Computed values

Crystal; Symmetry; Case; Functional; Remark; Result; lab value
Nb2TaAu2; I4/mmm; on the lattice of Nb2VAu2; PET-MAD-S 1.6 (machine-learned potential); -; "elastic tensor component C44 87.30 GPa; polycrystalline Poisson's ratio ν (Hill average) 0.352; longitudinal wave velocity of the polycrystalline aggregate 4.416 km s⁻¹; speed of sound (shear waves, polycrystal) 2.110 km s⁻¹; Θ_D (elastic) 275.5 K"; -
Al₆BP₇; R3m; -; PET-OMat-S (machine-learned potential); -; "elastic tensor component C44 43.03 GPa; polycrystalline Poisson's ratio ν (Hill average) 0.268; empirically estimated Vickers hardness 7.228 GPa; longitudinal wave velocity of the polycrystalline aggregate 8.002 km s⁻¹; speed of sound (shear waves, polycrystal) 4.507 km s⁻¹; Θ_D (elastic) 553.6 K"; -
CaP₂GeO₆; R-3; -; DFT-PBEsol; doubtful: the cell's symmetry or starting geometry may have kept it from a lower structure; elastic tensor component C44 32.25 GPa; -
FeCo₂PtN; P4/mmm; -; SevenNet-0 (machine-learned potential); -; "elastic tensor component C44 52.45 GPa; polycrystalline Poisson's ratio ν (Hill average) 0.331; longitudinal wave velocity of the polycrystalline aggregate 4.910 km s⁻¹; speed of sound (shear waves, polycrystal) 2.467 km s⁻¹; Θ_D (elastic) 373.5 K"; -
Cs₂LiRhF₆; P-3m1; -; SevenNet-l3i5 (machine-learned potential); -; "elastic tensor component C44 0.75 GPa; polycrystalline Poisson's ratio ν (Hill average) 0.383; longitudinal wave velocity of the polycrystalline aggregate 2.476 km s⁻¹; speed of sound (shear waves, polycrystal) 1.077 km s⁻¹; Θ_D (elastic) 137.2 K"; -
Al6PAs5; R3; -; GFN1-xTB (tight binding); -; "elastic tensor component C44 24.13 GPa; polycrystalline Poisson's ratio ν (Hill average) 0.308; empirically estimated Vickers hardness 4.492 GPa; longitudinal wave velocity of the polycrystalline aggregate 5.425 km s⁻¹; speed of sound (shear waves, polycrystal) 2.859 km s⁻¹; Θ_D (elastic) 341.8 K"; -
gadolinium iron garnet (Gd₃Fe₅O₁₂); -; -; DFT-PBEsol; doubtful: the run may have ended in a false, metastable or unconverged electronic or spin state; elastic tensor component C44 64.33 GPa; C44 74.1 GPa (garnet, 298 K)
CdAl₂O₄; P-42m; at the lattice parameters of CdGa₂O₄; MACE-MPA-0 (machine-learned potential); -; "elastic tensor component C44 44.31 GPa; polycrystalline Poisson's ratio ν (Hill average) 0.252; longitudinal wave velocity of the polycrystalline aggregate 6.133 km s⁻¹; speed of sound (shear waves, polycrystal) 3.529 km s⁻¹; Θ_D (elastic) 476.4 K"; -